Calculated properties

We ran r²SCAN on Sr2LaF7 (space group P3m1) and found that its bulk modulus K is 88 GPa.

We ran r²SCAN on RuS2 (space group No. 58) and found that its bulk modulus K is 172 GPa.

When Mg3Rh4Al (space group No. 123) is calculated with r²SCAN, the bulk modulus K is 145 GPa.

We ran r²SCAN on Y3Pd3Al (space group No. 63) and found that its bulk modulus K is 93 GPa.

We ran r²SCAN on RhPtAl (space group Pnma) and found that its bulk modulus K is 226 GPa.

When RhPdGaAl (space group No. 99) is calculated with r²SCAN, the bulk modulus K is 185 GPa.

When TbIrGe (space group No. 62) is calculated with r²SCAN, the bulk modulus K is 145 GPa.

We ran r²SCAN on MgZr2N (space group No. 166) and found that its bulk modulus K is 98 GPa.

We ran r²SCAN+rVV10 on InGaSe3 (space group No. 36) and found that its bulk modulus K is 35 GPa.

We ran r²SCAN+U on BaV10O17 (space group No. 15) and found that its bulk modulus K is 176 GPa.

When Y2MnB10 (space group No. 55) is calculated with r²SCAN, the bulk modulus K is 185 GPa.

We ran r²SCAN on Pd2Cu7 (space group P-31m) and found that its bulk modulus K is 168 GPa.

We ran r²SCAN on NaBeB3O6 (space group No. 33) and found that its bulk modulus K is 29 GPa.

We ran r²SCAN on CaPd2Au4 (space group No. 139) and found that its bulk modulus K is 125 GPa.

We ran r²SCAN on LaY5In6 (space group No. 71) and found that its bulk modulus K is 59 GPa.

When WRu3 (space group No. 59) is calculated with r²SCAN, the bulk modulus K is 333 GPa.

We ran r²SCAN on Bi2Ti4O11 (space group C2/c) and found that its bulk modulus K is 125 GPa.

When BaSr3Ag (space group No. 221) is calculated with r²SCAN, the bulk modulus K is 16 GPa.

We ran r²SCAN on MnRh5Zn6 (space group No. 71) and found that its bulk modulus K is 175 GPa.

When AgNbF6 (space group No. 163) is calculated with r²SCAN, the bulk modulus K is 10 GPa.

When CaRhBi (space group No. 62) is calculated with r²SCAN, the bulk modulus K is 79 GPa.

When CaMg3O4 (space group No. 65) is calculated with r²SCAN, the bulk modulus K is 149 GPa.

We ran r²SCAN on V2Ni3Rh3 (space group No. 47) and found that its bulk modulus K is 235 GPa.

When PbDyCuSe3 (space group No. 62) is calculated with r²SCAN, the bulk modulus K is 52 GPa.